Computed values

NbTa2TiC4 in P2/m, -0.75% biaxial strain parallel to (001) / r2SCAN / near-Fermi-level density of states (DOS, window half-width ≈ 0.2 eV): 0.320 states/eV per atom / E(ε) − E(0): 2.481 meV/atom / ⟨σ∥⟩ (tension positive): -4.842 GPa